Task: estimate the result of a mean-field microkinetic model on optB88-vdW//rev-vdW-DF2 (worse than guessing on published processes) for thermal ALD of Rh on Rh(100) from Rh(hfac)(CO)2, then Al(CH3)3 (doses: 10 Pa for 2 s then 100 Pa for 10 s, with 5 s purges, hfac: hexafluoroacetylacetonate) (remark: this model missed its lab check; the model has no sink for the precursor's carbon, so any that stays limits growth; saturation is unsure, as dense layers rebuild the surface; no growth of Rh, with solid C favoured; that may be false, as this functional puts deposition too far uphill).
Answer: net areal density of Rh atoms added per cycle at 100 °C 0.00 atoms/nm², net areal density of Rh atoms added per cycle at 200 °C 0.00 atoms/nm², net areal density of Rh atoms added per cycle at 300 °C 0.00 atoms/nm² and net areal density of Rh atoms added per cycle at 400 °C 0.00 atoms/nm²